DFT results

compound, symmetry, system, functional, remark, result
orthorhombic La2SnO, Cmcm, temperature: 300, Boltzmann equation in r2SCAN, "without scattering by electrons; metallic, and in good metals electrons carry most of the heat; the lattice part leaves out scattering by electrons, so may be too high", "average κ_L (r2SCAN, 300 K) 3.2 W/mK; smallest principal value of the lattice thermal conductivity tensor at 300 K from the Boltzmann transport equation with r²SCAN 2.65 W/mK; κ_L anisotropy (max/min) at 300 K from the r²SCAN phonon BTE 1.44"
PaCF, R-3m, temperature: 300, Boltzmann equation in r2SCAN, -, "average κ_L (r2SCAN, 300 K) 8.15 W/mK; smallest principal value of the lattice thermal conductivity tensor at 300 K from the Boltzmann transport equation with r²SCAN 4.50 W/mK; κ_L anisotropy (max/min) at 300 K from the r²SCAN phonon BTE 2.22; mean relative phonon linewidth at 300 K (BTE, r2SCAN) 1.74 %; relative coherence contribution to the lattice thermal conductivity at 300 K (BTE, r2SCAN) 1.84 %"